Computed values

r2SCAN+rVV10 predicts that a bilayer of α-In2Se3-type In2S3 (fourfold side down) with its upper layer shifted 5/12 of the cell's long diagonal from AbBcA AbBcA stacking (sites lettered from the bottom, anions in capitals, AbBcA BcCaB is at 1/3) (remark: not checked against measurements; rough, as the gap is nearly or fully closed; a layer's own planes slip at some shifts, so it may keep its form only by symmetry) has an energy relative to AbBcA BcCaB stacking of 10.35 meV per unit cell, an interlayer distance between facing atomic planes of 3.045 Å and a potential step (top vacuum minus bottom vacuum) of -3163.7 mV.
LDA predicts that a bilayer of α-In2Se3 (fourfold side down) midway between AbBcA BcCaB and AbBcA CaAbC stacking (stacking order: bottom → top, anions: uppercase) (remark: not checked against measurements; rough, as the gap is nearly or fully closed; a layer's own planes slip at some shifts, so it may keep its form only by symmetry) has an energy relative to AbBcA BcCaB stacking of 30.72 meV per unit cell, an interlayer distance between facing atomic planes of 2.994 Å and a potential step (top vacuum minus bottom vacuum) of -2054.6 mV.